Simulation summary

We ran DFT (PBEsol) on the LiBaP(11-20) surface (P6₃/mmc) (4.5 Å film) and found that its electron affinity is 1.70 eV.

We ran mTASK on a 2D slab of ScBiSb₂Se₆ (remark: doubtful) and found that its electron affinity is 3.76 eV.

When the KLi₂AcBi₂(11-20) surface (P-3m1) (7.3 Å film) is calculated with HSEsol, the electron affinity is 2.86 eV.

When the Ag₂Zn₂TeO₆(010) surface (C2/m) (9.2 Å film) is calculated with N12-SX, the electron affinity is 3.43 eV.